First-principles data

tetragonal SrMnSi2 (space group I4/mmm, #139), under 4 GPa pressure | PBE | unit cell dimension a: 3.751 Å | cell parameter along the c axis: 22.80 Å | ρ_calc: 4.114 g/cm3 | mean nearest-neighbor separation: 2.611 Å
Ge3Si (space group P-4m2) | LDA | arithmetic mean of the Voigt and Reuss shear moduli: 54.86 GPa | VRH Young's modulus: 133.9 GPa | c11: 160.9 GPa | c12: 26.05 GPa | c13: 52.68 GPa
tetragonal HgBi2TiO6 (space group P4mm, #99) | PBE+D3(BJ) | electron band mass: 0.62 m_e
HfSiC2 (space group P63mc) | LDA | electron band mass: 0.47 m_e